## Sc2In2Al3As7 (Cm)
HSE results
computed band gap: 0.00 eV

## RuInS$_4$ (P2$_1$/c)
GGA-PBEsol results
computed band gap: 0.00 eV